| crystal | space group | method | formation enthalpy [eV per atom] |
|---|---|---|---|
| tetragonal Cs₂MnCl₄F₂ | I4/mmm | r2SCAN+rVV10 | -2.23 |
| tetragonal KCuCl₂ | I-42d | PBE | -1.18 |